Calculated properties

compound & space group & system & functional & remark & result \\
\hline
tetragonal titanium dioxide & #141 & anatase, pulled along [110] with all other stresses relaxed to zero & DFT (r2SCAN) & past the first instability in r2SCAN & distance between the Ti-O neighbours that the load stretches most (at 7.5% tensile strain) 1.970 Å; distance between the Ti-O neighbours that the load stretches most (at 10% tensile strain) 1.985 Å; distance between the Ti-O neighbours that the load stretches most (at 12.5% tensile strain) 2.002 Å; distance between the Ti-O neighbours that the load stretches most (at 15% tensile strain) 2.020 Å; distance between the Ti-O neighbours that the load stretches most (at 17.5% tensile strain) 2.040 Å; distance between the Ti-O neighbours that the load stretches most (at 20% tensile strain) 2.061 Å \\
amorphous In-Ga-Zn-O (In:Ga:Zn = 3:1:1) & - & O atom (bonded to 3 In and 1 Ga; 3.90 Å from the defect) at interstitial H (charge +1; as a hydroxyl; nearest metals Zn at 2.3 Å, In at 2.6 Å, In at 2.6 Å, In at 2.6 Å and In at 3.0 Å) & DFT (r2SCAN) & not checked against measurements; a learned potential made the glass; the structure isn't a minimum in HSE06; includes a lasting rearrangement of the glass; without the cell's charged background, about 0.2 eV higher per unit of positive charge; with the core hole its sign may differ & initial-state O 1s binding-energy shift (relative to its element's mean in the defect-free film) 0.39 eV; initial-state O 1s binding-energy shift (relative to the same atom without the defect) 0.13 eV \\